Calculated properties

| Formula | Symmetry | System | Method | Average DOS within approximately ±0.4 eV of the Fermi level [states/eV per atom] |
|---|---|---|---|---|
| La₂CaTe₃ | P-3m1, #164 | neutral Laᵢ defect, supercell of 24 atoms | v2-sregTM | 0.582 |